When Al₂CaSr₅O₈F₂ in No. 42 is calculated with r2SCAN, the 3p orbital population per Al atom (occupied states) is 0.7, the VBM-referenced center of mass of the occupied Al 3p partial DOS is -2.63 eV, the 2p orbital population per O atom (occupied states) is 5.3, the VBM-referenced center of mass of the occupied O 2p partial DOS is -1.64 eV, the 2p orbital population per F atom (occupied states) is 5.8 and the VBM-referenced center of mass of the occupied F 2p partial DOS is -4.64 eV. When Pd₃RhLa₂As₄ in No. 115 is calculated with r2SCAN, the ħω_p is 3.50 eV, the r.m.s. Fermi speed is 4.74 ×10⁵ m/s, the resistivity–mean free path product (ρλ) is 20.8 ×10⁻¹⁶ Ω m², the minimum plasma frequency is 2.59 eV, the highest plasma frequency ωp in any direction is 3.87 eV and the ρλ product along the best axis is 16.2 ×10⁻¹⁶ Ω m². We ran HSE06 on sillenite FeBi₂₅O₄₀ in No. 195 and found that its calculated SOC-corrected band gap is 2.29 eV. We ran r2SCAN on CdPuPN in No. 166 and found that its magnetization M is 0.00 μB/atom. We ran r2SCAN on GaNi₁₂Ge₃ in No. 123 and found that its ħω_p is 1.90 eV, its r.m.s. Fermi speed is 1.64 ×10⁵ m/s, its resistivity–mean free path product (ρλ) is 28.1 ×10⁻¹⁶ Ω m², its minimum plasma frequency is 1.68 eV, its highest plasma frequency ωp in any direction is 2.00 eV and its ρλ product along the best axis is 24.9 ×10⁻¹⁶ Ω m². When CdCe₆Si₂S₁₄ in No. 143 is calculated with r²SCAN shifted to the HSE06 gap, the calculated energy difference ΔE (absorption onset minus band gap) is 0.08 eV, the optical absorption edge at 10 μm⁻¹ (direct transitions only) is 4.30 eV, the direct absorption coefficient at 589 nm is 0.00 per μm and the theoretical maximum power conversion efficiency of a 0.5 μm thick solar cell from direct absorption is 5.8 %. We ran r²SCAN+rVV10 on C₁₀H₁₄NO₅P in No. 4 and found that its me* along a is 1.1 m₀ and its effective electron mass in the b direction is 1.2 m₀. We ran HSE06 on SnAlAgTe₄ in No. 82 and found that its calculated smallest valence-to-conduction band separation at the same k-point is 1.61 eV, its calculated SOC-corrected band gap is 0.93 eV and its calculated minimum direct band gap with spin-orbit coupling is 1.33 eV. When HfFeAcO₅ in No. 15 is calculated with r²SCAN+U shifted to the HSE06 gap, the principal refractive index at 589 nm (30° from a) is 1.97, the index of refraction at 589 nm for light polarized 52° from the c-axis is 2.03 and the refractive index for 589 nm light polarised parallel to the b-axis is 2.06. When Li2BaTiSe4 in I-42m is calculated with r²SCAN+rVV10, the Ba NQCC (absolute value) is 13.8 MHz, the highest-frequency Ba NQR line is 6.89 MHz, the Vzz at the Ti nucleus is -0.31 ×10²¹ V/m², the (Vxx − Vyy)/Vzz at the Ti site is 0.00, the Ti NQCC (absolute value) is 1.84 MHz and the highest-frequency Ti NQR line is 0.393 MHz. When C10H22Cl4N2Pd in P21/c is calculated with r²SCAN+rVV10, the ΔE(VB1–VB2) is 0.00 eV. We ran r2SCAN on RuMgLaSrO₆ in No. 7 and found that its 2p orbital population per O atom (occupied states) is 5.0 and its VBM-referenced center of mass of the occupied O 2p partial DOS is -2.62 eV. When EuKPSe₄ in No. 11 is calculated with r²SCAN+rVV10, the m*_DOS (electrons) is 1.3 m₀, the NC (300 K) is 3.6e+19 cm^-3, the spacing of the two lowest conduction bands in the spin channel of the CBM is 0.24 eV, the DOS effective mass m*_DOS (holes) is 43 m₀, the effective DOS Nv (T = 300 K) is 7e+21 cm^-3 and the separation of the two highest valence bands in the VBM spin channel is 0.00 eV. When ZnCuLa in No. 12 is calculated with r2SCAN, the 5d orbital population per La atom (occupied states) is 2.7, the occupied La 5d band center relative to the Fermi level is -2.07 eV, the 4f orbital population per La atom (occupied states) is 0.2, the occupied La 4f band center relative to the Fermi level is -1.45 eV, the 3d orbital population per Cu atom (occupied states) is 9.7 and the occupied Cu 3d band center relative to the Fermi level is -3.18 eV. When Rb2CdSbH in P21/m is calculated with r²SCAN+rVV10, the 5p orbital population per Sb atom (occupied states) is 4.6, the VBM-referenced center of mass of the occupied Sb 5p partial DOS is -0.79 eV, the 1s orbital population per H atom (occupied states) is 1.6 and the VBM-referenced center of mass of the occupied H 1s partial DOS is -3.28 eV. When Li2TaNbO6 in R3 is calculated with r2SCAN, the ratio of bulk modulus to shear modulus is 1.58, the longitudinal wave speed cL is 6.17 km s⁻¹, the sound velocity vT (shear mode) is 3.62 km s⁻¹, the mean sound velocity vm is 4.01 km s⁻¹, the θD is 545 K and the minimum lattice thermal conductivity is 1.6 W/mK. When PbIBr₂ in No. 12 is calculated with r²SCAN+rVV10 shifted to the HSE06 gap, the refractive index in the long-wavelength limit is 2.20, the electronic contribution to the dielectric constant is 4.83, the n at 589 nm is 2.36, the zero-frequency electronic birefringence Δn(0) is 0.506, the refractive-index anisotropy at 589 nm is 0.711 and the optical absorption edge at 1 μm⁻¹ (direct transitions only) is 2.92 eV. We ran r2SCAN on Zn₄Pd₅La₂ in No. 69 and found that its Zn NQCC (absolute value) is 20.9 MHz and its highest-frequency Zn NQR line is 6.23 MHz. When La2MnIr4Ge3 in P-4m2 is calculated with r2SCAN, the 5d orbital population per La atom (occupied states) is 2.1, the occupied La 5d band center relative to the Fermi level is -2.93 eV, the 4f orbital population per La atom (occupied states) is 0.2, the occupied La 4f band center relative to the Fermi level is -2.11 eV, the 3d orbital population per Mn atom (occupied states) is 5.5 and the occupied Mn 3d band center relative to the Fermi level is -3.00 eV. When Zn₃Au₄Ca₂Ge in No. 115 is calculated with r2SCAN, the CIE L* is 89, the a* (CIELAB colour) is -1, the CIELAB b* (+ yellow, − blue) is 2 and the colour coordinate C* (CIELAB) is 2. When Ir₂DySi₂ in No. 129 is calculated with r2SCAN, the imaginary part of the interband dielectric function at 0.5 eV is 41, the imaginary part of the interband dielectric function at 0.75 eV is 32, the imaginary part of the interband dielectric function at 1 eV is 38, the imaginary part of the interband dielectric function at 1.25 eV is 28, the imaginary part of the interband dielectric function at 1.5 eV is 17 and the imaginary part of the interband dielectric function at 2 eV is 16. When Mo2Co3Ga in P63/mmc is calculated with r2SCAN, the avg. Bader vol. (Mo) is 15.1 Å³, the avg. Bader vol. (Co) is 11.4 Å³ and the avg. Bader vol. (Ga) is 12.3 Å³. We ran r2SCAN on CsB₂F₈ in No. 12 and found that its m*_DOS (electrons) is 25 m₀, its NC (300 K) is 3.1e+21 cm^-3, its effective mass (holes) is 20 m₀, its DOS effective mass m*_DOS (holes) is 11 m₀, its effective DOS Nv (T = 300 K) is 9.4e+20 cm^-3 and its separation of the two highest valence bands in the VBM spin channel is 0.00 eV. When Ba2Ag4InGa3 in P-4m2 is calculated with r2SCAN, the avg. Bader vol. (Ba) is 27.1 Å³, the avg. Bader vol. (Ag) is 24.8 Å³, the avg. Bader vol. (In) is 25.1 Å³ and the avg. Bader vol. (Ga) is 21.5 Å³.